First-principles data

Q: What does PET-OMat-S (machine-learned potential) give for a (11-20)-oriented Be3CdS3Se surface (R3m, No. 160) (5.4 Å film)?
A: The specific surface energy is 0.24 J/m^2.